First-principles data

RuCl4 adsorbed on Ru(0001) precovered with 5.9 Cl per nm² (1.02 nm² cell) was studied in RPBE//rev-vdW-DF2 (remark: the same calculation in rev-vdW-DF2 missed its lab check on clean surfaces; an adsorbed state may be short-lived), where its adsorption energy, with more negative values meaning stronger binding equals -0.40 eV.
TaF5 adsorbed on Al-terminated Al3Ta(110) precovered with 17.2 H per nm² (lateral cell area: 1.4 nm²) was studied in rev-vdW-DF2 (remark: this method missed its lab check on clean surfaces; the surface itself rearranges; the search may have missed a lower arrangement of the layer; may include a further rebuilding of the surface), where its adsorption energy, with more negative values meaning stronger binding equals -1.33 eV.
Rh(acac)3 on Rh(211) precovered with 11.2 × 10¹⁴ B atoms/cm² (1.78 nm² cell, acac: acetylacetonate) was studied in rev-vdW-DF2 (remark: this method missed its lab check on clean surfaces; the surface itself rearranges), where its adsorption energy, with more negative values meaning stronger binding equals -2.64 eV.
Ta(NMe2)5 adsorbed on bare GaN(10-10) (0.55 intact molecules per nm²) was studied in ωB97M-V//r2SCAN+rVV10 (remark: not checked against measurements; at best metastable, as a reacted form is lower in r2SCAN+rVV10), where its Ead (negative values indicate attraction to the surface) equals -2.78 eV.